DFT results

Ba3Al2Ge2 in Immm, (100) surface, 6.5 Å film by DFT-PBEsol → work function 2.64 eV
Rh6Zn5B in Immm, (001) surface, 12.2 Å film by r²SCAN+SOC → work function 4.68 eV
NbMo, (110) thin film, about 9 Å thick, with W for the outermost Nb by hybrid DFT (HSE06) → work function 4.57 eV
Nb2IrPd in P4/mmm, (110) slab, 7.9 Å film by DFT (LDA) → work function 4.15 eV
Ba2Sr3Ca4 in C2/m, (100) surface, 8.3 Å film by hybrid DFT (HSE06) → work function 2.57 eV
Zr3Rh2NiGa3 in P-62m, (10-10) slab, 18.5 Å film by DFT (LDA) → work function 3.72 eV
TaRh8 in I4/mmm, (100) surface, 8.1 Å film by DFT-PBEsol → work function 4.56 eV
La4Cu2O in I4/mmm, (100) surface, 12.3 Å film by BLYP → work function 1.32 eV
ZrMnPt2 in I-4m2, (100) slab, 3.9 Å film by DFT (r2SCAN) → work function 3.19 eV
Ni5GeAs2 in Immm, (001) slab, 5.6 Å film by DFT (r2SCAN) → work function 5.14 eV
MgLaNi2P2 in P-3m1, (11-20) slab, 5.9 Å film by N12 → work function 3.44 eV
Ni2ZnAl2 in P-3m1, (0001) slab, 14.6 Å film by DFT (r2SCAN) → work function 4.38 eV
Zr3C in R-3m, (11-20) slab, 4.9 Å film by hybrid DFT (HSE06) → work function 3.15 eV
CoCuSn4 in R-3m, (11-20) slab, 8.8 Å film by DFT (LDA) → work function 4.51 eV
Rh2Ga2Ge in P-3m1, (10-10) slab, 7.2 Å film by AM05 → work function 4.35 eV
Sc2InS, (11-20) thin film, about 9 Å thick (on the ordered crystal's own axes), with O for the outermost S by hybrid DFT (HSE06) → work function 2.93 eV
Fe3Ge in Fm-3m, (110) surface, 4.0 Å film by DFT (r2SCAN) → work function 4.56 eV
BaLa2Pt in R-3m, (11-20) slab, 10.6 Å film by DFT (r2SCAN) → work function 2.64 eV
BaIn2Ga2 in I4/mmm, (100) slab, 9.5 Å film by DFT-PBEsol → work function 3.75 eV
Mg3ZnAl in C2/m, (110) slab, 8.4 Å film by DFT-PBEsol → work function 3.57 eV
IrNi4, (100) thin film, about 8 Å thick ({310} on the underlying cubic axes) by BEEF-vdW → work function 5.04 eV
CaYPt2 in Fm-3m, (110) surface, 7.3 Å film by hybrid DFT (HSE06) → work function 3.19 eV
AuPd2InSn2 in P-3m1, (10-10) slab, 15.9 Å film by r²SCAN+SOC (remark: doubtful: the cells may differ in a second way, such as a distortion that only some of them made, so their differences needn't come from the stated change) → work function 4.69 eV
Nb5V in C2/m, (100) surface, 19.4 Å film by r²SCAN+SOC → work function 3.69 eV
Sc3Ru2Pt in P4/mmm, (101) surface, 12.2 Å film by hybrid DFT (HSE06) → work function 3.29 eV
TiMnIrSn in F-43m, (110) slab, 8.7 Å film by hybrid DFT (HSE06) (remark: doubtful) → work function 4.42 eV
Hf2TiSe2Te4, neutral Ti-on-Te antisite defect (TiTe) (next to 3 Hf) in a sheet, 27-atom cell by DFT (r2SCAN) (remark: doubtful) → work function 4.36 eV
CoPdP in P4/nmm, (100) surface, 8.9 Å film by optB88-vdW → work function 4.87 eV
CoPt2 in I41/amd, (001) slab, 5.7 Å film by DFT (r2SCAN) → work function 5.14 eV
MgAg2Zn in Fm-3m, (110) surface, 11.3 Å film by vdW-DF3-opt2 → work function 4.50 eV
TaNi3 in P63/mmc, (10-10) slab, 8.8 Å film by DFT-PBEsol → work function 4.68 eV
Mn3Fe5 in R-3m, (11-20) slab, 6.1 Å film by DFT-PBEsol (remark: doubtful) → work function 4.21 eV